DFT results

With r²SCAN+rVV10, we obtain for C on Se's site in cristobalite-like GeSe2 (I-42d) a nearest-neighbour C–Se distance, charge state +2 of 1.79 Å, a displacement of C from the lattice site in charge state +2 of 1.16 Å, a nearest-neighbour C–Se distance, charge state +1 of 1.87 Å and a displacement of C from the lattice site in charge state +1 of 1.08 Å.